With r²SCAN+rVV10, we obtain for Ga3ZrCl7 (space group Cm) a density of states effective mass for electrons of 8.7 m_e, a 300 K effective density of conduction-band states N_C of 6.5e+20 per cm³, an E_CB2 − E_CB1 of 0.01 eV, a hole effective mass m_h* of 1.3 m_e, a density of states effective mass of holes of 2.7 m_e and an effective DOS N_v (T = 300 K) of 1.1e+20 per cm³.
With r²SCAN shifted to the HSE06 gap, we obtain for Li₃Sr₃La₅O₁₂ (space group Pm) a direct absorption edge (α = 1 μm⁻¹) of 5.00 eV, a calculated blueshift of the absorption onset from the bandgap of 0.71 eV, a direct absorption edge (α = 10 μm⁻¹) of 5.59 eV, a direct absorption coefficient at 589 nm of 0.00 per μm and an ideal solar cell efficiency for a 0.5 μm thick absorber with direct absorption only of 0.0 %.
With DFT-r2SCAN, we obtain for V₂CrFe (space group P4/mmm) a wavelength of the reflectance dip of 690 nm and a reflectance at the dip of 52 %.
Calculations on Zr4SiTe5 (space group C2/m) with r²SCAN+rVV10 yield a Zr-4d N(E_F) per eV per Zr atom of 0.73, a Si-3p N(E_F) per eV per Si atom of 0.083, a Te-5s N(E_F) per eV per Te atom of 0.003 and a Te-5p N(E_F) per eV per Te atom of 0.21.
With r²SCAN with spin–orbit coupling, we obtain for MnIrZnGa (space group F4̄3m) a spin magnetisation of 0.80 T.
With DFT-r2SCAN, we obtain for Y₄ZrCu₅ (space group P4/mmm) a MFA critical temperature T_c of 97 K, a Weiss temperature θ_W of 97 K and a magnon bandwidth of 137 meV.
With r²SCAN+rVV10, we obtain for C₁₀H₈F₃LiN₄O (space group P1̄) a hydrostatic pressure coefficient of the energy gap of -104 meV/GPa, a calculated slope of E_g versus the natural logarithm of volume of 1.39 eV, a calculated direct-gap volume deformation potential a_V of 1.18 eV and an incompressibility K of 13.4 GPa.
With DFT-r2SCAN, we obtain for BaAu₂GaSi (space group P4/nmm) a bandwidth of hyperbolic dispersion of 0.00 eV and a mean ε2 over 800–2500 nm (interband only, no Drude term) of 27.